First-principles data

r²SCAN+rVV10 predicts that Cl1 I2 Sb1 [Imm2] has a Sb-site V_zz of 0.84 ×10²¹ V/m², a Sb quadrupolar asymmetry parameter η_Q of 0.87, a magnitude of the Sb quadrupole coupling constant of 11.0 MHz, a highest ν_NQR(Sb) of 2.98 MHz, an I-site V_zz of -42.3 ×10²¹ V/m² and an I quadrupolar asymmetry parameter η_Q of 0.00.

r2SCAN gives Sc6AuP2Se3 [C2/m] a Re ε_r at 633 nm wavelength of 1.2 and an imaginary relative permittivity (2nk) at 633 nm of 6.7.

r²SCAN+U shifted to the HSE06 gap gives F6 Li1 Mg1 V1 [P4_2nm] a zero-frequency electronic refractive index of 1.47, a clamped-ion dielectric permittivity ε(∞) of 2.16, a real refractive index (589 nm) of 1.48, a long-wavelength birefringence of 0.023, a 589 nm birefringence of 0.024 and an Abbe number (ν_d) of 77.

r2SCAN predicts that Ir1 Ni2 Ta1 [Amm2] has an average volume per atom of 13.1 A^3/atom.